zinc blende gallium(III) phosphide, Hf atom occupying a Ga lattice site, charge 0, spin 1/2, about D2 symmetry, nucleus: P with 4 Ga at 2.35 to 2.36 Å, 5.99 Å from the atom with the most spin, mean of 4 alike / r2SCAN on HSE06 geometries (remark: the isotropic part lacks core polarization) / isotropic component of the phosphorus-31 hyperfine tensor 17.9 MHz / b(³¹P) (A∥ = a + 2b) 1.94 MHz
4H-carborundum, defect pair of a P atom occupying a Si lattice site and interstitial F, 4H polytype, charge +1, spin 1/2, on the quasi-cubic site of Si, about C1 symmetry, nucleus: P with 4 C at 1.77 to 1.84 Å, part of the defect, 1.77 Å from the atom with the most spin / PBEsol on HSE06 geometries (remark: this charge is never the stable one; the isotropic part lacks core polarization; in a test radical the isotropic part was over 25% off the all-electron value) / isotropic component of the phosphorus-31 hyperfine tensor -1.22 MHz / b(³¹P) (A∥ = a + 2b) -2.54 MHz
wurtzite gallium(III) nitride, defect pair of a Fe atom occupying a Ga lattice site and a P atom occupying a N lattice site, charge +1, spin 2, about C3v symmetry, nucleus: P with 1 Fe at 2.22 Å and 3 Ga at 2.26 Å, part of the defect, 2.22 Å from the atom with the most spin / PBEsol on HSE06 geometries (remark: may be spin-contaminated; the isotropic part lacks core polarization; in a test radical the isotropic part was over 25% off the all-electron value) / isotropic component of the phosphorus-31 hyperfine tensor -7.46 MHz / b(³¹P) (A∥ = a + 2b) -15.7 MHz
zinc blende indium(III) phosphide [#216], defect pair of a P antisite on the In site and a P antisite on the In site, charge +1, spin 1/2, about C1 symmetry, nucleus: P with 3 P at 2.24 to 2.27 Å, part of the defect, 5.02 Å from the atom with the most spin / PBEsol on HSE06 geometries (remark: this charge is never the stable one; the isotropic part lacks core polarization; in a test radical the isotropic part was over 25% off the all-electron value) / isotropic component of the phosphorus-31 hyperfine tensor -1.41 MHz / b(³¹P) (A∥ = a + 2b) 2.01 MHz